Simulation summary

When rhombohedral Al1 As1 B1 N1 [#160] (-2.25% biaxial strain in the (10-10) plane, other dimensions held) is calculated with GGA-PBEsol (remark: without LO-TO splitting), the top zone-centre optical mode is 900 cm⁻¹. We ran GGA-PBEsol on tetragonal Ag4 Hf1 S4 [#121] and found that its hole effective mass (harmonic mean over directions) is 1.947 m₀. When zinc-blende gallium phosphide (on the lattice of AlP) is calculated with GGA-PBEsol, the static ε_r is 13. Measurements on unstrained GaP (zinc blende, F-43m) find a static permittivity of 11.11 (300 K). When tetragonal Co1 Ni1 Sn4 [#123] is calculated with MACE-MPA-0 (machine-learned potential), the formation enthalpy is -0.1 eV/atom. We ran GGA-PBEsol on Li2TiSiO5 [P4/nmm] (-0.75% biaxial strain in the (001) plane) (remark: without LO-TO splitting) and found that its top zone-centre optical mode is 998 cm⁻¹. We ran HSEsol on In2GaPAs2 [P3m1] (+2% uniaxial strain along [0001]) and found that its computed smallest valence-to-conduction band gap at the same k-point is 0.492 eV. We ran r²SCAN on melilite-type Ba₂CoSi₂O₇ and found that its net magnetic moment μ is 0.0 μB/atom. When monoclinic ordered GeS₀.₅Te₀.₅ [#8] (+2.4% uniaxial strain along [100]) is calculated with HSE, the computed smallest valence-to-conduction band gap at the same k-point is 1.062 eV.